Calculated properties

double perovskite CuBiCs<sub>2</sub>Cl<sub>6</sub> by r2SCAN => r2SCAN electronic dielectric constant 4.84
elpasolite AlKCs<sub>2</sub>F<sub>6</sub> by r2SCAN => r2SCAN electronic dielectric constant 2.18